First-principles data

Crystal; Symmetry; System; Functional; Remark; Result
amorphous InGaZnO4 of low density (5.24 g/cm³); -; "O atom (bonded to 1 In, 1 Ga and 1 Zn; 2.99 Å from the defect) at interstitial H (charge -1; as a hydroxyl; nearest metals Zn at 2.4 Å, Zn at 2.4 Å, Ga at 2.6 Å, In at 2.9 Å and In at 3.5 Å)"; LAK on r2SCAN geometries; "such values missed their lab check; a learned potential made the glass; it may ionize in a larger cell; metals trap two of the electrons, and in HSE06 such forms are almost never as stable as charge +1"; ¹⁷O QCC (C_Q) 3.98 MHz
bare W(110); -; "Mo(CO)6 adsorbed on a full inhibitor layer of hexafluoroacetylacetone (enol) (bound by Hhfac → C5HO2F6* + ½ H2; 2.0 per nm²), 1.48 nm² cell"; transition-state theory on optB88-vdW//r2SCAN+rVV10; "not checked against measurements; with estimated vibrations"; "activation energy of non-dissociative desorption at 250 °C (Arrhenius) 0.83 eV; log10(k_des/s⁻¹) for molecular desorption at 150 °C 9.6; log10(k_des/s⁻¹) for molecular desorption at 250 °C 11.5; log10(k_des/s⁻¹) for molecular desorption at 350 °C 12.8"
β-Ga2O3; C2/m; interstitial C, net spin 1 μB at charge +3 and 0 μB at charge +2, in a metastable form at charge +2; r2SCAN; "one charge is never the lowest (negative U); this method missed its lab check"; "(3+/2+) charge transition level above the VBM 1.40 eV; (3+/2+) charge transition level below the CBM 1.62 eV"
amorphous SiO2 with 4.1 OH per nm²; -; "reaction O-H* + Hf(NEtMe)4 → O-Hf(NEtMe)3* + HNEtMe (Hf(NEtMe)4 = tetrakis(ethylmethylamido)hafnium) at a full inhibitor layer of butylphosphonic acid (bound by BuPO3H2 + OH* → PC4H10O3* + H2O; 3.4 per nm²), 1.45 nm² cell, gas at 10 Pa"; transition-state theory on ωB97M-V//r2SCAN+rVV10; "not checked against measurements; from a constrained structure, not a true saddle; one patch of a glass that a learned potential made; the final products' energy is unknown; the slab has a lower form; with estimated vibrations"; "log10 of the site-normalized net reaction rate in s⁻¹ at 150 °C, with competing channels neglected -53.4; log10 of the site-normalized net reaction rate in s⁻¹ at 250 °C, with competing channels neglected -44.7; log10 of the site-normalized net reaction rate in s⁻¹ at 350 °C, with competing channels neglected -38.8"
α-Al₂O₃(0001), hydroxylated, 15.3 bridging OH groups/nm²; -; "reaction O-SiMe3* + Al2Me6 → O-Al2Me5* + SiMe4 (inhibitor's displacement; following O-H* + SiMe3(NMe2) → O-SiMe3* + HNMe2; the grafted Si is bonded to one O of the surface), in-plane supercell area 1.37 nm²"; r2SCAN+rVV10; -; zero-point vibrational energy (ZPVE) correction to the adsorption energy of the reactant before it reacts 0.00 eV
diamond-cubic Ge; Fd-3m; Bi on Ge's site next to a vacancy of Ge, net spin 2 μB at charge -1 and 1 μB at charge -2; HISS; "the spin is unsure; this method missed its lab check"; "(1-/2-) charge transition level above the VBM 0.60 eV; (1-/2-) charge transition level below the CBM 0.47 eV"
P4mm KNbO₃(001) slab between two NbO₂-terminated SrNbO₃(001) electrodes held at the same potential; -; 17 cation planes thick, ending in KO, cubic perovskite SrNbO3 strained to fit the film, abrupt single-domain model, polarity named as it started, planes counted from the interface that the polarization points away from; r2SCAN+rVV10; "not checked against measurements; the film lost most of its polarization as it relaxed"; "out-of-plane component of the cation–anion relative polar displacement for cation layer 1 0.19 Å; out-of-plane component of the cation–anion relative polar displacement for cation layer 2 0.19 Å; out-of-plane component of the cation–anion relative polar displacement for cation layer 3 0.11 Å; out-of-plane component of the cation–anion relative polar displacement for cation layer 4 0.16 Å; out-of-plane component of the cation–anion relative polar displacement for cation layer 5 0.09 Å; out-of-plane component of the cation–anion relative polar displacement for cation layer 6 0.13 Å"
gas-phase ion-pair formation e⁻ + HfF4(NMe3) → HfF3(NMe3)⁺ + F⁻ + e⁻; -; -; B2GP-PLYP-D3(BJ)//ωB97X-D3(BJ); not checked against measurements; reaction threshold energy from thermochemistry at 0 K 8.99 eV
reaction SiH2I2(g) → 1/2 Si(s) + 1/2 SiI4(g) + H2(g); -; -; r2SCAN+rVV10//rev-vdW-DF2; not checked against measurements; "electronic reaction energy ΔE_r -0.06 eV; Gibbs free energy of reaction at 200 °C and 1 bar partial pressure of each gas -0.24 eV; Gibbs free energy of reaction at 300 °C and 1 bar partial pressure of each gas -0.27 eV; Gibbs free energy of reaction at 400 °C and 1 bar partial pressure of each gas -0.30 eV"
barium hafnium oxide (Ba₄Hf₃O₁₀); I4/mmm; -; PBEsol; its symmetry isn't settled; ε_s (at 0 K) 36.9
a vacancy of S beside a vacancy of S across the layer in free-standing monolayer 2H-MoS2; -; -; r2SCAN+rVV10; not checked against measurements; "formation energy of the neutral defect relative to α-S 5.84 eV; E_form of the neutral defect, Mo-rich 3.06 eV; E_form of the neutral defect, S-rich 5.84 eV"
acac-release step BHOC(CH₃)(CHC(CH₃)(O))* ⟶ acac* + BH* at the Ru(101̄5) surface; -; acac: acetylacetonate; RPBE//rev-vdW-DF2; -; activation energy from the adsorbed reactant 0.49 eV
third intermediate in the aqueous cleavage of the Al-O bond of Al(OH)2(H2O)-OSi(OH)3 (a cluster model of a silicate of Al) by H3PO4; -; "3 further explicit waters, etchant at 1 mol/L, a path on which the metal first binds the new group; at this point: with the bond whole and a new group other than water on the metal"; ωB97M-V/SMD//B3LYP-D4; -; "WBI of the Al–O bond to the leaving group 0.32; IAO charge on the central Al atom 1.49 e; net atomic charge of the leaving O from IAO population analysis -0.87 e"
bare Cu(111); -; "reaction HfCp(NMe2)3 → Hf(C5H5)(NMe2)2* + NMe2* (HfCp(NMe2)3 = (cyclopentadienyl)tris(dimethylamido)hafnium) at a full inhibitor layer of benzotriazole (bound by benzotriazole → C6H4N3* + ½ H2; 4.7 per nm²), 1.48 nm² cell"; r2SCAN+rVV10; "not checked against measurements; a surface atom is drawn up, over an unknown barrier; from a constrained structure, not a true saddle"; "E_TS − E(separated reactants) 3.10 eV; ΔE‡ (from the adsorbed state) 3.75 eV; shift of the transition-state energy by the inhibitor, inhibited less uninhibited surface, each at its best site 3.88 eV"
SiN(CH₃)₂(ads) → N(CH₃)₂(ads) + Si(ads) on the Mo(321) surface; -; -; optB88-vdW//rev-vdW-DF2; the same calculation in rev-vdW-DF2 missed its lab check; activation energy from the adsorbed reactant 0.42 eV
N on O's site in a stack of amorphous Al2O3 between TiN(001) electrodes with 5.2 more O per nm²; -; 1.9 Å from the electrode's outer plane at interface 1, at a site bonded to 2 Al + 1 Ti, 8.6×10¹³ per cm²; LAK; one site in one model; "number of electrons transferred from the defect to the electrode (Bader) -0.25; QTAIM atomic charge of N -1.83 e"
the gas-phase ligand exchange SiF4 + AlH(CH3)2 → SiHF3 + Al(CH3)2F; -; -; PBE0-D3(BJ)//ωB97X-D3(BJ); not checked against measurements; TS enthalpy at 298 K relative to separated reactants (singlet pathway, step 2 of 2) -25.7 kJ/mol
interstitial hydrogen near the SiO₂/Si(111) heterointerface; -; distance to interface 2 = 5.3 Å, in a-SiO₂, CN(O) = 1 at q = +1, CN(Si) = 1 at q = -1; HISS; "one site in one model; the same calculation in HSE06 missed its lab check"; defect effective U parameter centered on charge state 0 -0.48 eV
gaseous Hf(iPr)(OMe)3; -; name: isopropyltrimethoxohafnium; binary-encounter-Bethe (BEB) theory on Hartree-Fock orbitals with an ωB97M-V threshold; "not checked against measurements; Hartree-Fock's electronic state may differ from DFT's"; "σ_max (total electron-impact ionization) 25.1 Å²; electron energy at the ionization cross section maximum 80 eV"
elementary step AlH₂F* → AlHF* + H* at the Al/Co-terminated (110) surface of CoAl; -; -; harmonic transition-state theory on optB88-vdW//rev-vdW-DF2; the same calculation in rev-vdW-DF2 missed its lab check on barriers; "log10 k_f(200 °C) in s⁻¹ 13.0; log10 k_f(300 °C) in s⁻¹ 13.1; log10 k_f(400 °C) in s⁻¹ 13.1; common logarithm of the rate constant of the back reaction in s⁻¹ per site, at 300 °C and unit coverages 11.6; log10 of the reaction probability per gas-surface collision at 300 °C 0.0"
zincblende silicon carbide; -; Cl interstitial; r2SCAN; "the spin is unsure; a lower state may be missing"; "unpaired electron count at charge +1 0.0; unpaired electron count at charge 0 1; on-site magnetic moment of Cl in the 0 charge state, integrated over the PAW sphere 0.01 Bohr magnetons"
Si₃N₄ film on the Si(001) substrate; -; "Si atom (bonded to 4 Si at 2.34 to 2.47 Å; 1.3 Å into the Si from the interface) in a stack"; PBEsol ΔSCF on HSE06 geometries; "atoms' shifts narrowly missed their lab check; one small model of the interface; the frozen core made Si's shifts 12% too large in test molecules"; "Si 2p binding energy shift relative to the average inside the Si layer -0.03 eV; initial-state Si 2p core-level shift with respect to the average line position in the Si interior -0.06 eV; core-hole screening contribution to the Si 2p shift with respect to the average line inside the elemental silicon 0.03 eV"
homogeneous gas reaction AlH(CH₃)₂ + NH₂ → AlH(CH₂)(CH₃) + NH₃ (abstraction route); -; -; r2SCAN-D4//ωB97X-D3(BJ); -; enthalpy of reaction at 298 K -36.1 kJ/mol
SiH₃ on a (2×2)-O overlayer at fcc hollows on Ir(111), θ_O = 1/4 ML; -; molecular adsorbate, areal density 0.98 nm⁻²; rev-vdW-DF2; at best metastable, as a reacted form is lower in r2SCAN+rVV10; shortest Si_ads–Ir_surf bond distance 2.41 Å
CaPtAl intermetallic; Pnma; structure optimized with r2SCAN, axes chosen so that c > a > b; LAK + Boltzmann transport with a constant relaxation time; "the same calculation in r2SCAN missed its lab check on Hall coefficients for a constant mean free path; the mean Hall coefficient's sign depends on the scattering that is assumed; so anisotropic that a polycrystal's value can lie far from the mean"; "295 K ordinary Hall coeff. (low field, B along a, − for electrons, + for holes) 3.97 ×10⁻¹⁰ m³/C; 295 K ordinary Hall coeff. (low field, B along b, − for electrons, + for holes) -0.837 ×10⁻¹⁰ m³/C; ordinary Hall resistivity per unit field ρ_H/B at 295 K for weak B along c (negative for electron-like conduction) 2.72 ×10⁻¹⁰ m³/C; ordinary Hall effect (OHE) coefficient averaged over orientations at 295 K (weak field, negative for electrons) 1.95 ×10⁻¹⁰ m³/C"
bare RuAl(110); -; "surface Ru atom (bonded to 6 Al and 4 Ru, and to 3 C and Ru of the adsorbate; 0.4 Å above the adsorbate-free surface's top heavy atom) beside intact adsorbed Ru(EtCp)2, coverage 1.00 per nm²"; RPBE ΔSCF on r2SCAN+rVV10 geometries; "its lab check passed, but had no case like this; partly dissociated, with a bond stretched by over 18%; at best metastable, as a reacted form is lower"; Ru 3d5/2 binding energy shift relative to the substrate peak 0.75 eV
oxygen interstitial near the heterointerface of an amorphous HfO₂ film on amorphous InGaZnO₄; -; amorphous InGaZnO₄ layer, 1.4 Å away from interface 1, bonded to 1 oxygen when the charge is +2, and to 1 gallium and 3 zinc when it is -2; HSE06; "one site in one model; the defect moves or rebonds away from this site"; "net spin magnetic moment in charge state -1 1 Bohr magnetons; O–Ga bond length, the shortest bond of the O atom, in charge state -1 1.805 Å; IAO partial charge on O (charge state -1) -1.11 e; peak single-atom spin from Hirshfeld population analysis, on O, in the -1 charge state 0.60 Bohr magnetons"
EtOH adsorbed on amorphous Si2N2O with 1.7 NH2, 3.4 OH and 3.4 NH per nm²; -; coverage 0.85 per nm², intact; ωB97M-V//r2SCAN+rVV10; "not checked against measurements; one small patch, and a learned potential made the glass; the surface is metastable, as it has a lower form"; adsorption energy, defined as E(adsorbate/surface) − E(surface) − E(free adsorbate) -0.90 eV
(010)-oriented monoclinic ZrO₂ between two (001)-oriented TiN electrodes with O added at an areal density of 5.5 nm⁻²; -; "Ti atom (bonded to 1 O at 1.98 Å and 5 N at 2.04 to 2.20 Å; 3.1 Å from the defect's centre; in the electrode's outer plane) at C on O's site (0.8 Å outside the electrode's outer plane) in a stack"; PBEsol ΔSCF on r2SCAN geometries; "atoms' shifts narrowly missed their lab check; one small model of the interface; includes a wider rearrangement of the stack; atoms move off their sites"; "Ti 2p CLS vs. the same atom with the defect absent -0.61 eV; Ti 2p core-level shift in the initial-state approximation, with respect to the same atom in the absence of the defect -0.61 eV; final-state (screening) contribution to the Ti 2p binding energy shift relative to the same atom in the defect-free structure 0.00 eV"
HfO₂ in the polar orthorhombic Pca2_1 structure with Al replacing 3.12% and Sc replacing 3.12% of the cations, charge-balanced by vacancies on 1.56% of the O sites; -; cell relaxed to zero stress, single Hf₃₀AlScO₆₃ SQS, all units switched together via the tetragonal structure; HSE06 on r2SCAN+rVV10 geometries; not checked against measurements; switching barrier E_b 58.5 meV per formula unit
wurtzite ZnO doped with 8.33% Be on the cation sites; -; (0001)-oriented film at +1% biaxial strain, single Zn₄₄Be₄O₄₈ special quasirandom structure, monodomain; PBEsol; not checked against measurements; "e33 1.34 C/m2; e31 -0.54 C/m2; e15 -0.44 C/m2; piezoelectric modulus e31,f of a laterally clamped film -1.22 C/m2"
reaction SiF* + H* → HF* + Si* on Si-terminated Mo₃Si(110); -; -; harmonic transition-state theory on RPBE//rev-vdW-DF2; -; "log10 of the forward rate constant in s⁻¹ at 200 °C, per site at unit coverages -4.4; log10 of the forward rate constant in s⁻¹ at 300 °C, per site at unit coverages -1.2; log10 of the forward rate constant in s⁻¹ at 400 °C, per site at unit coverages 1.0; common logarithm of the rate constant of the back reaction in s⁻¹ per site, at 300 °C and unit coverages 5.4"